Simulation summary

reaction MoCp(CO)2* → Mo(CO)2* + (Cp)* on Mo(111) / RPBE//rev-vdW-DF2 (remark: this method puts whole depositions too far uphill) / reaction energy for separately adsorbed reactants and products: -0.33 eV